First-principles data

Q: What does r2SCAN meta-GGA give for CrNa2OF4 [Cmcm]?
A: The largest spin moment on one atom is 2.270 μB.

Q: What does PBE+D3 give for Zn2CaP2 [P-3m1] (biaxially strained by -1.5% in the (11-20) plane)?
A: The calculated smallest direct gap is 1.034 eV.

Q: What does SevenNet-0 (machine-learned potential) give for LuInO3 [Pnma]?
A: The formation energy is -2.58 eV per atom.

Task: estimate the TPSS result for Co3Pd [Cmmm] (remark: doubtful: the average over energy may be far from the value at the Fermi level itself, and can even change the other way).
Answer: density of states within about 0.2 eV of the Fermi level 1.181 states/eV per atom

Q: What does HSE06@PBE give for AuAsF4 [Cmmm] (in the AuSbF4 lattice)?
A: The calculated smallest direct gap is 2.265 eV.

Task: estimate the r2SCAN meta-GGA result for rhenium (Re) [P63/mmc] (+2% [0001] uniaxial strain).
Answer: density of states within about 0.2 eV of the Fermi level 0.662 states/eV per atom, mean Fermi velocity 5.859 10⁵ m/s, energy relative to the unstrained cell 10.76 meV/atom and uniaxial stress, positive in tension 11.60 GPa

Q: What does r2SCAN meta-GGA give for δ-tungsten mononitride?
A: The density of states within about 0.2 eV of the Fermi level is 0.494 states/eV per atom and the mean Fermi velocity is 7.229 10⁵ m/s.

Q: What does r2SCAN meta-GGA give for SnGa4SiO10 [Amm2] (in the Al4SnSiO10 lattice)?
A: The calculated smallest direct gap is 3.997 eV.

Q: What does r²SCAN+rVV10 give for PbSn [Fm-3m]?
A: The bulk modulus is 49 GPa.

Q: What does WC give for Li2PbWO6 [P4/m] (remark: doubtful: it includes the strain energy of another functional's geometry)?
A: The formation energy is -1.67 eV per atom.

Q: What does PBE+U give for Mn2CaAs2O10 [Fddd]?
A: The volume is 12.4 Å³ per atom.

Task: estimate the DFT (PBE) result for NiPd3Ge2Si2 [Pm] (-1.5% [100] uniaxial strain).
Answer: lattice constant a 5.513 Å, lattice constant b 3.541 Å, lattice constant c 6.187 Å, density 7.965 g/cm³, mean distance to the nearest neighbour 2.424 Å and shortest distance from Ni to its first shell of neighbours 2.405 Å